First-principles data

Compound & Symmetry & Case & Theory & Remark & Result \\
\hline
Hf$_{2}$Zr$_{2}$C$_{3}$N & R-3m & - & PET-OMat-S (machine-learned potential) & without LO-TO splitting & highest phonon wavenumber at q = 0 (without LO–TO splitting) 670 cm⁻¹ \\
Co2PtNi & P4/mmm & - & PBEsol & - & polycrystalline longitudinal elastic wave velocity v$_{l}$ 5.540 km/s; shear sound speed (polycrystalline) 3.048 km/s; Debye temperature (elastic) 445.5 K \\
WTi$_{2}$ & I4/mmm & +1.5% (001) biaxial strain & PET-OMAD-S (machine-learned potential) & - & E$_{strain}$ 2.349 meV/atom; average of the two in-plane principal stresses (tension taken as positive) 1.513 GPa \\
Ag$_{2}$Cu$_{3}$InSn$_{2}$ & Pm & - & MACE-MPA-0 (machine-learned potential) & - & cell volume per atom 18.8 Å³/atom \\
Rb$_{2}$TeBrF$_{6}$ & Fm-3m & - & SevenNet-0 (machine-learned potential) & - & wavenumber of the lowest-lying optical phonon at the Brillouin zone centre (negative if imaginary) -86.93 cm⁻¹ \\
Ti$_{3}$NbAl$_{2}$C$_{2}$ & P3m1 & - & PBEsol & - & calculated E$_{gap}$ 0.00 eV \\
VOCl$_{3}$ & P4$_{2}$/mnm & under 1.5 GPa & rev-vdW-DF2 & - & cell volume per atom 18.9 Å³/atom \\
HfTi$_{3}$O$_{8}$ & Immm & +3.6% (001) biaxial strain & r2SCAN & doubtful & E$_{strain}$ 50.09 meV/atom \\
ZrTaCu2 & P4mm & +3% biaxial strain in the (001) plane & PBEsol & - & lattice parameter along the a axis 4.587 Å; cell length c 9.025 Å; theoretical density 10.47 g/cm3; avg. NN distance r$_{NN}$ 2.703 Å; minimum first-shell coordination distance d$_{min}$ of Cu 2.650 Å; longest Cu–X distance (X = first-shell neighbor) 3.297 Å \\
Mg$_{2}$PCl & P3m1 & - & PBE & - & electron band mass 0.26 m0 \\
spinel FeNi$_{2}$S$_{4}$ & - & - & PBEsol & - & D(E) averaged from about 0.4 eV below to about 0.4 eV above E$_{F}$ 0.545 states/eV per atom \\
Zn$_{2}$SbI & P3m1 & lattice parameters set to Zn$_{2}$AsI values & PBE+D3(BJ) & without LO-TO splitting & highest phonon wavenumber at q = 0 (without LO–TO splitting) 274 cm⁻¹ \\
ScGaAlN3 & P3m1 & - & PBE & without LO-TO splitting & highest phonon wavenumber at q = 0 (without LO–TO splitting) 685 cm⁻¹ \\
Hf$_{4}$TiSe$_{10}$ & - & ultrathin sheet, -1% in-plane biaxial strain & PET-OMAD-S (machine-learned potential) & - & E$_{strain}$ 1.695 meV/atom; mean in-plane 2D stress (positive = tensile) -0.714 N/m \\
HfN & P6$_{3}$/mmc & - & LAK & - & D(E) averaged from about 0.2 eV below to about 0.2 eV above E$_{F}$ 0.335 states/eV per atom; average v$_{F}$ 5.389 10⁵ m/s \\
W$_{2}$MoO$_{9}$ & Cmmm & - & PW91 & - & calculated E$_{gap}$ 0.19 eV \\